Simulation summary

barium chloride (space group Pnma, No. 62), -3.6% biaxial strain parallel to (001), zero out-of-plane strain by DFT-PBEsol -> mean NN distance 3.030 Å, d$_{min}$(Ba–first shell) 2.980 Å, longest Ba–neighbour distance in the first coordination sphere 3.357 Å
Hf$_2$ZrMoC$_4$ (space group C2/m, No. 12), +1.5% [100]/[010] shear strain by DFT-PBE -> mean NN distance 2.256 Å, d$_{min}$(Hf–first shell) 2.285 Å, longest Hf–neighbour distance in the first coordination sphere 2.332 Å
Hf4ZrSe10, sheet, +2.4% biaxial strain in its plane by DFT-r2SCAN -> mean NN distance 2.690 Å, distance between the outermost atomic planes 3.034 Å, d$_{min}$(Hf–first shell) 2.687 Å, longest Hf–neighbour distance in the first coordination sphere 2.693 Å
ordered Si$_{0.5}$Ge$_{2.5}$N$_4$ (space group Pm, No. 6), +2.25% [010]/[001] shear strain by DFT-PBEsol -> mean NN distance 1.805 Å, d$_{min}$(N–first shell) 1.739 Å, longest N–neighbour distance in the first coordination sphere 1.872 Å
ordered In$_{0.75}$Ga$_{0.25}$Te$_{0.25}$Se$_{0.75}$ (space group P3m1, No. 156), uniaxial [0001] strain of +2%, laterally clamped by PBE+D3(BJ) -> mean NN distance 2.659 Å, d$_{min}$(Ga–first shell) 2.630 Å, longest Ga–neighbour distance in the first coordination sphere 2.676 Å
Ti$_6$C$_5$ (space group C2/m, No. 12), same cell size and shape as Hf$_6$C$_5$ by DFT-r2SCAN -> mean NN distance 2.128 Å, avg. NN distance at the Ti site (5 neighbors) 2.283 Å
ordered Ga$_{0.5}$Al$_{1.5}$O$_3$ (space group R$\bar{3}$, No. 148), +2% biaxial strain parallel to (0001), zero out-of-plane strain by DFT-PBEsol -> mean NN distance 1.893 Å, d$_{min}$(Al–first shell) 1.870 Å, longest Al–neighbour distance in the first coordination sphere 2.023 Å
YAlIn$_2$N$_4$ (space group Pmm2, No. 25), same cell size and shape as YSc$_2$AlN$_4$ by DFT-r2SCAN -> mean NN distance 2.192 Å, avg. NN distance at the In site (6 neighbors) 2.304 Å